DFT results

formula & space group & case & method & remark & surface energy [J/m2] \\
\hline
Cu3Sn2Bi(10-10) & P6_3/mmc & 7.3 Å thin film & MACE-MPA-0 (machine-learned potential) & - & 0.54 \\
Nb2Te3(010) & P2_1/m & 8.9 Å thin film & HISS & doubtful: it includes the strain energy of another functional's geometry & 0.72 \\
LaYBi2(11-20) & R-3m & 4.5 Å thin film & TM & doubtful: it includes the strain energy of another functional's geometry & 0.90 \\
Zr2Co2Al & Immm & (010) surface, 10.4 Å film & PBEsol & - & 2.28 \\